First-principles data

the CH3C(CH2)C(CH2)(CH3)O* + O* → CH3C(CH2)(O)C(CH2)CH2* + OH* step on the (10-11) surface of Ru was studied in rev-vdW-DF2 (remark: not checked against measurements), where its reaction energy for separately adsorbed reactants and products equals 0.11 eV.